First-principles data

At the r2SCAN ΔSCF on r2SCAN+rVV10 geometries level, an In atom (bonded to 2 C, and to F of the surface) of intact adsorbed InMe3 on fluorinated monoclinic HfO2(-111) surface (18.3 F/nm²) (at a coverage of 0.76/nm²) (remark: its lab check passed, but had no case like this; the surface is metastable, as it has a lower form; partly dissociated, with a bond stretched by over 18%; its calibration, in a metal, may not carry over; at best metastable, as a reacted form is lower; a bond of the surface opens) shows a core-level In 3d5/2 binding energy (from the vacuum level of the adsorbate-free surface, calibrated to one measured line) of 452.19 eV.

According to r2SCAN+rVV10, Ga-doped antipolar orthorhombic Pbca ZrO2 with 6.25% Ga on the cation sites and 1.56% charge-compensating O vacancies on the O sites (polar-phase (111) in-plane lattice, ε_∥ = +1%, this phase in its lowest-energy epitaxial orientation, single quasirandom Zr30Ga2O63 supercell) has a volume per cation site of 33.84 Å³ and a mean in-plane stress (positive if tensile) of 3.6 GPa.

According to B2GP-PLYP-D3(BJ)//ωB97X-D3(BJ), gaseous NbF4(NEtMe) (name: (ethylmethylamido)tetrafluoroniobium) (remark: not checked against measurements; the ion is at best metastable) has an adiabatic ionization energy of 8.82 eV.

At the r2SCAN on r2SCAN+rVV10 geometries level, a Co atom (in C12H10Co2O6; bonded to 6 C and Co) of reacted dicobalt hexacarbonyl tert-butylacetylene (rearranged) on clean (-111)-oriented monoclinic ZrO2 surface (at a coverage of 0.75/nm²) (remark: other products may be lower) shows a Bader charge of Co (ground state) of 0.55 e, a Bader charge of Co (with the core hole, counting its charge) of 0.40 e and an adsorbate's gain of Bader electrons with the core hole (which overstates the charge transfer) of 0.18.

At the GGA-PBEsol level, the band of the antisymmetric Hf-Cl stretch of Cl bonded to Hf (mixed with the torsion of OH bonded to Si; one mode per cell) at the reacting site before the step O-HfCl3* + H → O-HfCl2* + HCl (earlier: HfCl4 binds at O-H and loses Cl as HCl) on α-cristobalite SiO2(101) surface with 4.9 single silanol groups per nm² (1.6 nm² supercell) (remark: not checked against measurements; less sure, as it couples to atoms that were held) shows an infrared intensity (per cell, field normal to the surface) of 13 km/mol.

At the RPBE ΔSCF on r2SCAN+rVV10 geometries level, a C atom (in CF; bonded to F, and to 3 Co of the surface) of reacted CF2 (split into CF (on Co) and F (on Co)) on bare Co(0001) slab (at a coverage of 1.19/nm²) (remark: its lab check passed, but had no case like this; other products may be lower) shows a core-level C 1s binding energy (from the Fermi level, calibrated to one measured line) of 284.93 eV.

At the HSE06 (relaxed in HSE06) + transition-state theory with r2SCAN prefactors level, interstitial F in amorphous In-Ga-Zn oxide (In:Ga:Zn = 3:1:1) (mean over sites) (remark: a learned potential made the glass; not checked against measurements; a lower hop is often missed; one hop doesn't show how mobile it is) shows a log10 of the lowest-barrier hop's rate per second (charge -1, F moves to another place, at 100 °C) of 1.1, a log10 of the lowest-barrier hop's rate per second (charge -1, F moves to another place, at 250 °C) of 4.5 and a log10 of the lowest-barrier hop's rate per second (charge -1, F moves to another place, at 400 °C) of 6.4.

At the r2SCAN+rVV10 on r2SCAN geometries level, cleavage along a (100) plane doped with S at Mo sites in Mo (Im-3m, no. 229) (2.52 S atoms/nm² (1 per 4 primitive surface cells), charge-neutral supercell, cleaved between atomic layers 1.58 Å apart) (remark: the same calculation in r2SCAN missed its lab check; r2SCAN probably overstates the clean faces' magnetism) shows a change in the relaxed work of separation per S atom (its segregation energy from the crystal to the new surface, negative if it embrittles) of -3.12 eV and a relative change in the relaxed work of separation (from the pure crystal's) of -16.8 %.

At the RPBE + defect scattering theory level, the vacancy paired with C at an interstitial site in Au (Fm-3m, no. 225) shows a residual resistivity in the dilute limit of 10.4 μΩ cm per at.%.

At the harmonic transition-state theory on RPBE//rev-vdW-DF2 level, H loss from Si2H6* to form SiH3SiH2* and H* on the Si-terminated (112) facet of tetragonal-phase WSi2 already carrying 9.6 Si adatoms per nm² (1.24 nm² surface supercell) (remark: the surface itself rearranges; the reactant is unbound in this method, so this means little) shows a log10 of the forward rate constant in s⁻¹ (200 °C) of 9.9, a log10 of the forward rate constant in s⁻¹ (300 °C) of 10.2 and a log10 of the forward rate constant in s⁻¹ (400 °C) of 10.4.

At the HSE06 on r2SCAN geometries level, an H atom (neighbours In at 2.02 Å (which has 5 O), Zn at 2.02 Å (3 O), In at 2.09 Å (4 O); nearest O at 2.43 and 2.54 Å) at an O vacancy with one H 2.0 Å away (charge 0; as H on metal; the missing O was bonded to 2 In and 2 Zn; the metals nearest to the vacant site are In at 2.1 Å, In at 2.2 Å, Zn at 2.2 Å, Zn at 2.4 Å and Zn at 3.4 Å) in amorphous In-Ga-Zn oxide (In:Ga:Zn = 2:1:1) (remark: not checked against measurements; a learned potential made the glass; it may ionize in a larger cell; this form is never the stable one in HSE06) shows an isotropic ¹H hyperfine coupling of 52.8 MHz, a principal ¹H hyperfine value (smallest in size) of 49.3 MHz, a principal ¹H hyperfine value (middle in size) of 50.0 MHz and a principal ¹H hyperfine value (largest in size) of 59.1 MHz.

According to r²SCAN, LuPdGe (Imm2) (r2SCAN structure, axes a < c < b) has a product ρλ of resistivity and mean free path (constant mean free path, along a) of 14.7 ×10⁻¹⁶ Ω m², a product ρλ of resistivity and mean free path (constant mean free path, along b) of 46.0 ×10⁻¹⁶ Ω m², a product ρλ of resistivity and mean free path (constant mean free path, along c) of 39.3 ×10⁻¹⁶ Ω m² and a product ρλ of resistivity and mean free path (constant mean free path, from the conductivity's mean over directions) of 26.1 ×10⁻¹⁶ Ω m².